Computed values

MgZn7Se8 (F-43m), Sb on Se's site, an ordered alloy, on the 16e site with 4 Zn neighbours at a mean 2.47 Å by DD-RSH-CAM -> r_min(Sb–Zn), charge state q = 0 2.56 Å, Sb off-site displacement, q = 0 0.08 Å, r_min(Sb–Zn), charge state q = -1 2.53 Å, Sb off-site displacement, q = -1 0.01 Å